First-principles data

Within CCSD(T)//PBE0-D3(BJ), the gas-phase reaction SnH3(OtBu) → SnH3(OH) + Me2C=CH2 (remark: not checked against measurements) is found to have a ΔH_298K for the reaction of 59.2 kJ mol⁻¹.
An O atom (of a hydroxyl; neighbours In at 2.19 Å (which has 6 O), In at 2.20 Å (6 O); H at 0.965 Å; 0.97 Å from the defect) at interstitial H (charge +1; as a hydroxyl; nearest metals In at 2.7 Å, In at 2.7 Å, Ga at 2.9 Å, In at 3.6 Å and Ga at 4.0 Å) in amorphous InGaZnO4 of low density (5.53 g/cm³) was studied in HSE06 on r2SCAN geometries (remark: such values missed their lab check; a learned potential made the glass; the sign means little, as η is near 1), where its ¹⁷O quadrupolar coupling constant C_Q equals -6.33 MHz and its EFG asymmetry parameter η equals 0.90.
Within ωB97X-D3(BJ), gaseous SiCl(SH)⁺ (doublet, cation of: chloro(sulfanyl)silicon) is found to have a Si–Cl interatomic distance of 1.963 Å, a Si–S interatomic distance of 2.047 Å and a bond angle ∠(Cl–Si–S) of 118 degrees.
Within BEEF-vdW on rev-vdW-DF2 geometries, an ordered monolayer of the alkyne C20H38 (R-C≡CH → RCC* + ½ H2, R = octadecyl) on bare Ru(0001) (remark: not checked against measurements; a small difference, which magnifies errors) is found to have a differential reaction energy per molecule from 3.97 to 4.54 molecules/nm² (negative = favorable) of -1.8 eV and a differential reaction energy per molecule from 4.54 to 5.29 molecules/nm² (negative = favorable) of -4.6 eV.
a single Ga_Si defect 1.9 Å beneath the Si-terminated PtSi(011) surface (b < a < c setting) was studied in r2SCAN+rVV10 on rescaled rev-vdW-DF2 geometries (remark: the same calculation in rev-vdW-DF2 missed its lab check on pure metals), where its substitution energy E_sub with GaH3 gas minus 3/2 H2 as the Ga reservoir and solid Si as the Si reservoir equals -1.61 eV and its E_seg (vs. equivalent site 5.1 Å deep, negative when this site is preferred) equals 0.27 eV.
Within r2SCAN+rVV10//rev-vdW-DF2, SiBr3I adsorbed on Si-terminated TaSi2(10-12) (remark: the same calculation in rev-vdW-DF2 missed its lab check on binding energies) is found to have a harmonic Gibbs free energy of adsorption at 10 Pa and 200 °C of 0.77 eV, a harmonic Gibbs free energy of adsorption at 10 Pa and 300 °C of 1.04 eV and a harmonic Gibbs free energy of adsorption at 10 Pa and 400 °C of 1.30 eV.
the gas-phase reaction Ni(allyl)Cp + Si2H6 → NiHCp + CH2CHCH2SiH2SiH3 was studied in PBE0-D3(BJ)//ωB97X-D3(BJ) (remark: not checked against measurements; the saddle lies below the separated products), where its enthalpic barrier at 298 K from infinitely separated reactants along the triplet reaction path equals 84.2 kJ mol⁻¹.
Within r2SCAN+rVV10, F-covered GaN(10-10) at a coverage of 12.2 F atoms/nm², starting from the clean surface (surface unit cell of 0.99 nm²) (remark: a rebuilt layer, which a real surface needn't reach) is found to have a vacuum level offset between the modified and unmodified surfaces (modified minus unmodified), referenced to the bulk-like region of the slab of 1.93 eV.
Within r2SCAN+rVV10, layered hexagonal ZnO doped with 75 cat% Mg, held flat (fully relaxed, single Mg36Zn12O48 SQS) is found to have a mean Mg charge state from Bader partitioning, positive for electron loss of 1.74 e, a mean Zn charge state from Bader partitioning, positive for electron loss of 1.29 e and a mean O charge state from Bader partitioning, positive for electron loss of -1.63 e.
Within r2SCAN+rVV10, W(CO)6/α-cristobalite SiO2(101), single-silanol density 4.9 nm⁻² (adsorbed as the whole molecule, 0.61 per square nanometre) is found to have a net atoms-in-molecules (Bader) charge on the adsorbate of -0.01 e and a vacuum-level change caused by the adsorbate of 0.02 eV.
MoBr on the Si-terminated tetragonal MoSi2(112) surface at an initial O coverage of 12.1 atoms/nm² (1.24 nm² surface supercell) was studied in r2SCAN+rVV10//rev-vdW-DF2 (remark: the same calculation in rev-vdW-DF2 missed its lab check on clean surfaces; the surface itself rearranges; the layer rearranges into a higher form than its reference, and a lower one may exist; the layer has a lower arrangement that the search missed; may include a further rebuilding of the surface), where its formation energy relative to Mo(s), HBr(g) and H2(g) equals -0.44 eV and its change in adsorption energy relative to the clean surface (positive = weaker binding) equals 1.30 eV.
The reaction Mo(CO)6 → Mo(CO)5* + CO* on clean NiAl(110) surface (surface cell area 0.92 nm², p = 10 Pa) was studied in transition-state theory on r2SCAN+rVV10 (remark: this method missed its lab check on sticking probabilities), where its activation energy for reaction out of the adsorbed state from the Arrhenius equation at 250 °C equals 0.02 eV, its log10 A (s⁻¹), reaction from the adsorbed state, 250 °C equals 12.8, its base-10 logarithm of the unimolecular rate constant from the adsorbed state in s⁻¹ at 250 °C equals 12.5, its log kb (base 10, backward reaction, s⁻¹) at 250 °C equals 2.5 and its log10 of the forward turnover frequency in s⁻¹ at 250 °C, neglecting the reverse reaction equals 4.1.
SrPdAs (P63/mmc) (r2SCAN structure) was studied in DFT (PBEsol), where its ballistic conductance per unit area across the (0001) plane equals 0.171 ×10¹⁵ S/m², its ballistic conductance per unit area across the (10-10) plane equals 0.572 ×10¹⁵ S/m², its ballistic conductance per unit area across the (11-20) plane equals 0.591 ×10¹⁵ S/m² and its ballistic conductance per unit area across the (10-11) plane equals 0.537 ×10¹⁵ S/m².
Within CCSD(T)//ωB97X-D3(BJ), the gas-phase ion-pair formation e⁻ + HfF(NH3) → HfF⁻ + NH3⁺ + e⁻ (remark: not checked against measurements) is found to have a thermochemical reaction threshold ΔE(0 K) of 10.88 eV.
(Li, Hf)-codoped w-AlN with Li on 12.5% and Hf on 25% of cation sites (zero stress, one Al30Hf12Li6N48 special quasirandom structure (SQS), single-domain) was studied in r2SCAN meta-GGA (remark: not checked against measurements), where its piezoelectric constant e33 equals 3.28 C/m², its piezoelectric constant e31 equals -0.78 C/m², its piezoelectric constant e15 equals -0.18 C/m² and its piezoelectric stress constant e31,f of a clamped thin film equals -3.21 C/m².
Within RPBE//r2SCAN+rVV10, the etch step *MoO2 + *Cl → MoO2Cl(g) (the Mo is an adatom, and takes Cl from the terrace) on Mo(110) with a terrace Cl coverage of 3.6 nm⁻² (surface unit cell of 1.12 nm²) (remark: not checked against measurements; a higher saddle may lie on the way) is found to have a kinetic barrier of 0.32 eV and a reverse barrier height referenced to the adsorbed products of 0.27 eV.
Si-terminated fluorite-type CoSi2(111) with one Cl adatom per surface cell (terminated with the top layer 0.77 Å above the next ((Co)) layer, surface cell area 147 Å²) was studied in LAK + Boltzmann transport (remark: the same calculation in r2SCAN missed its lab check on pure metals), where its diffusivity of surface scattering, 1 - p (0 if perfectly specular) equals 0.486, its (ρ − ρ_bulk)·d per surface of a thick film equals 9.26 μΩ cm nm, its diffuse surface scattering cross section per defect equals 27.6 Å² and its increase in ρt over the clean surface, normalized to 1 defect per nm² equals 5.27 μΩ cm nm.
HgPd5P (No. 123) (r²SCAN geometry) was studied in LAK + Boltzmann transport with a constant mean free path (remark: the same calculation in r2SCAN missed its lab check; the mean Hall coefficient's sign depends on the scattering that is assumed), where its Hall carrier concentration nH at 295 K (from the magnitude of the mean RH) equals 3.50 ×10²² cm⁻³ and its Hall mobility μH at 295 K per nanometer of mean free path equals 1.27 cm2/V·s.
Within dielectric-dependent r2SCAN hybrid on r2SCAN geometries, N_C at the C core of the basal-plane 30° Shockley partial dislocation in SiC (No. 186) (4H polytype, Burgers vector 1/3⟨1-100⟩, line along ⟨11-20⟩, glide plane (0001), core structure: glide set, with its core atoms paired along the line, one defect per 12.3 Å of line) (remark: the same calculation in r2SCAN missed its lab check in Si) is found to have a binding energy to the dislocation (positive = attractive) for a mid-gap Fermi level, charge state 0 at the core and +1 in the bulk of 1.72 eV.
A Ga atom (with a share of the trapped electrons; neighbours O at 1.94, 1.97 and 1.98 Å; nearest metal Zn at 2.46 Å; 1.47 Å from the defect) at an O vacancy (charge 0; the missing O was bonded to 1 In, 1 Ga and 2 Zn; nearest metals Ga at 1.5 Å, Zn at 1.5 Å, Zn at 2.3 Å, In at 2.7 Å and Ga at 3.4 Å) in amorphous In-Ga-Zn oxide (In:Ga:Zn = 1:3:2) was studied in r2SCAN meta-GGA (remark: not checked against measurements; a learned potential made the glass; with the core hole its sign may differ), where its initial-state Ga 1s core-level binding energy shift relative to the Ga average in the defect-free film equals 0.32 eV and its initial-state ΔBE(Ga 1s) vs. the same atom without the defect equals -0.26 eV.
The ligand transfer F* + SiCl4 → Cl* + SiFCl3, which hands Cl to a top Zr atom (originally bonded to 6 F) on β-ZrF4(100) (1.54 nm² cell) was studied in transition-state theory on RPBE//r2SCAN+rVV10 (remark: r2SCAN+rVV10 missed its lab check on barriers), where its log10 r (r in s⁻¹ per free site) from the gas phase at 1 Torr, 150 °C equals -22.7, its log10 r (r in s⁻¹ per free site) from the gas phase at 1 Torr, 250 °C equals -18.3 and its log10 r (r in s⁻¹ per free site) from the gas phase at 1 Torr, 350 °C equals -15.3.
CH3* → CH2* + H* on the Ni/Si-terminated NiSi(010) surface (lattice parameters b < a < c) was studied in rev-vdW-DF2 (remark: not checked against measurements), where its surface reaction energy ΔE, each adsorbate in its own cell equals -0.01 eV.
Within r2SCAN meta-GGA, an In atom (bonded to 4 O and 1 H; to 4 O without the defect; 2.02 Å from the defect) at an O vacancy holding one H (charge +1; as H on metal; the missing O was bonded to 2 In and 2 Zn; nearest metals Zn at 1.9 Å, In at 2.0 Å, In at 2.2 Å, Zn at 2.4 Å and Zn at 3.0 Å) in amorphous In-Ga-Zn-O (In:Ga:Zn = 5:1:6) (remark: such values missed their lab check, which had only other elements; a learned potential made the glass) is found to have a C_Q (e²qQ/h) of ¹¹⁵In of 206 MHz and an EFG asymmetry parameter η of 0.26.
The point defect Sn_Al in zinc-blende AlAs ([defect] = 1×10²⁰ cm⁻³, q = +1, ignoring scattering from mobile carriers) was studied in r2SCAN + T-matrix and Boltzmann transport (remark: this method missed its lab check on dopants that give free carriers; the defect's scattering is probably a little low), where its κL (300 K, boundary MFP 20 nm) equals 7.41 W/m·K, its κL (300 K, boundary MFP 100 nm) equals 15.8 W/m·K and its κL (300 K, boundary MFP 1000 nm) equals 27.1 W/m·K.
the wet chemical oxidation of the Ge-Sn bond in GeSn (cluster model GeH3-SnH3) by HO2⁻ in water (oxidation by a one-step mechanism, 1 mol dm⁻³ etchant, 3 explicit water molecules added) was studied in PBE0-D3(BJ)/SMD//B3LYP-D4 (remark: this method missed its lab check), where its Gibbs free energy of the reactant complex relative to the separated reactants at 25 °C equals 19.5 kJ mol⁻¹, its Gibbs energy of the transition state relative to the separated reactants (Ge-O forms, Sn-O forms, Ge-Sn breaks, O-O breaks and H transfer, 25 °C) equals 96.7 kJ/mol and its ΔG of the product complex vs. separated reactants (25 °C) equals -306.4 kJ mol⁻¹.
B on N's site in BN (F-43m) (in its lowest form at each charge) was studied in HSE06 hybrid DFT (remark: the spin is unsure; not checked against measurements), where its (-/0) level relative to the valence band maximum equals 2.55 eV, its pressure coefficient of ε(0/-1) − EV equals 2 meV/GPa and its linear pressure coefficient of E_CBM − ε(0/-1) equals 2 meV/GPa.
NiTe (No. 166) (r²SCAN geometry) was studied in HSE06 + Boltzmann transport with a constant relaxation time (remark: the same calculation in r2SCAN missed its lab check on Hall coefficients for a constant mean free path; without dispersion, so weakly bound layers or chains may lie too far apart), where its ordinary Hall coefficient R0 at 295 K in a weak field parallel to a (negative for electron-like carriers) equals 1.25 ×10⁻¹⁰ m³/C, its low-field ordinary Hall coeff. (295 K, B ∥ c, n-type negative) equals 2.72 ×10⁻¹⁰ m³/C and its low-field ordinary Hall constant at 295 K, averaged over field directions (positive if hole-like) equals 1.74 ×10⁻¹⁰ m³/C.
The point defect Be_Y in C-type Y2O3 (lattice site of multiplicity 8 and Wyckoff letter a, bonded to 6 O, bond lengths averaging 2.28 Å) was studied in r2SCAN with HSE06 band edges (remark: the host's gap may be too narrow; the carriers probably lie mostly on the host's atoms; this method missed its lab check), where its (2+/3+) level relative to the valence band maximum equals 0.73 eV and its (2+/3+) level's depth below the conduction band minimum equals 4.93 eV.
Within DD-r2SCAN, the V_O–V_O complex in α-Al2O3 (No. 167) (minimum-energy configuration at every charge state) (remark: not checked against measurements) is found to have a ΔV_rel (q = +1, EF = EV) of 0.0 Å^3 and a defect relaxation volume in charge state +1 at EF = E_CBM of 8.0 Å^3.
The etch step (*Si)2(*SiH)SiH + HF(g) + HF(g) → (*Si)2(*SiH)SiF + HF(g) + H2(g) (HF replacing H, with a second HF as the proton's relay) on Si(100)-(2×1), with one H on each dimer atom (1.18 nm² cell) was studied in transition-state theory on r2SCAN+rVV10 (remark: this method missed its lab check on barriers), where its log10 of the unimolecular rate constant in s⁻¹ at 25 °C, adsorbed state to transition state equals -5.9, its log10 of the unimolecular rate constant in s⁻¹ at 250 °C, adsorbed state to transition state equals 1.5 and its log10 of the unimolecular rate constant in s⁻¹ at 600 °C, adsorbed state to transition state equals 5.4.
Within r2SCAN meta-GGA, wurtzite Al0.75Sc0.25N with Y on 8.33% of the cation sites ((0001) film at 0% biaxial strain, one quasi-random Al32Sc12Y4N48 cell, single domain) (remark: not checked against measurements) is found to have a C11 of 292 GPa, a C12 of 146 GPa, a C13 of 126 GPa, a C33 of 225 GPa and a C44 of 96 GPa.
Within PBE0-D3(BJ)//ωB97X-D3(BJ), the gas-phase ion-pair formation e⁻ + BMe2Br → BMe2⁺ + Br⁻ + e⁻ (remark: not checked against measurements) is found to have a thermochemical reaction threshold ΔE(0 K) of 7.32 eV.